Calculated properties

DFT (r2SCAN) gives tetragonal Ni2KSe2 (#139) (at 8 GPa) a ρλ along the c-axis of 27.18 10⁻¹⁶ Ω m².

N12 predicts that InAl5 (P4/mmm) has a ρλ along the c-axis of 6.102 10⁻¹⁶ Ω m².

optPBE-vdW predicts that hexagonal HfBe5 (#191) has a ρλ along the c-axis of 20.97 10⁻¹⁶ Ω m².

DFT (r2SCAN) predicts that hexagonal InNiBa (#194) has a ρλ along the c-axis of 20.79 10⁻¹⁶ Ω m².

DFT (PBEsol) predicts that tetragonal Ni2TaB2 (#139) (on the lattice of HfNi2B2) has a ρλ along the c-axis of 5.443 10⁻¹⁶ Ω m².

DFT (PBEsol) predicts that tetragonal CaBaSb (#129) has a ρλ along the c-axis of 11.04 10⁻¹⁶ Ω m² and a Poisson's ratio (Voigt–Reuss–Hill average) of 0.388.

DFT (r2SCAN) gives tetragonal Cu3InPd2 (#123) a ρλ along the c-axis of 14.19 10⁻¹⁶ Ω m².

DFT (PBEsol) predicts that HfZrCu (P4/nmm) (remark: doubtful) has a ρλ along the c-axis of 24.32 10⁻¹⁶ Ω m².

DFT (r2SCAN) predicts that hexagonal Zn2Ag3Ca (#191) has a ρλ along the c-axis of 8.196 10⁻¹⁶ Ω m².

DFT (r2SCAN) predicts that tetragonal Al2CuRh3 (#123) has a ρλ along the c-axis of 16.60 10⁻¹⁶ Ω m².

DFT (r2SCAN) predicts that tetragonal WVTi (#129) has a ρλ along the c-axis of 14.48 10⁻¹⁶ Ω m².

DFT (r2SCAN) predicts that Pd2AuGaSn (P3m1) has a ρλ along the c-axis of 17.93 10⁻¹⁶ Ω m².

DFT (r2SCAN) predicts that trigonal In3Au2 (#164) (on the lattice of Ir2In3) has a ρλ along the c-axis of 10.38 10⁻¹⁶ Ω m².

DFT (PBEsol) gives CaCd5 (P6/mmm) (on the lattice of CaAu5) a ρλ along the c-axis of 12.53 10⁻¹⁶ Ω m².

DFT (r2SCAN) predicts that tetragonal Zn3IrBa (#107) has a ρλ along the c-axis of 27.26 10⁻¹⁶ Ω m².

DFT (r2SCAN) predicts that hexagonal InRh3CaGe (#187) has a ρλ along the c-axis of 5.556 10⁻¹⁶ Ω m².

DFT (r2SCAN) predicts that ε-dititanium nitride (#136) has a ρλ along the c-axis of 7.397 10⁻¹⁶ Ω m².

N12 gives hexagonal AuCaB (#187) (on the lattice of CaIrB) a ρλ along the c-axis of 29.47 10⁻¹⁶ Ω m².

DFT (r2SCAN) predicts that Ag2Pd3Zn (P4/mmm) has a ρλ along the c-axis of 13.21 10⁻¹⁶ Ω m².

DFT (PBEsol) predicts that hexagonal Cu5Pt (#189) has a ρλ along the c-axis of 8.937 10⁻¹⁶ Ω m².

DFT (PBEsol) predicts that Mo2Si (P4/nmm) has a ρλ along the c-axis of 23.34 10⁻¹⁶ Ω m².

DFT (r2SCAN) gives BaZn3Al (I4mm) a ρλ along the c-axis of 16.19 10⁻¹⁶ Ω m².

DFT (r2SCAN) gives Hf2GeAs3 (P-4m2) (remark: doubtful) a ρλ along the c-axis of 55.57 10⁻¹⁶ Ω m².

DFT (r2SCAN) predicts that trigonal NbZr2C2N (#164) has a ρλ along the c-axis of 27.08 10⁻¹⁶ Ω m².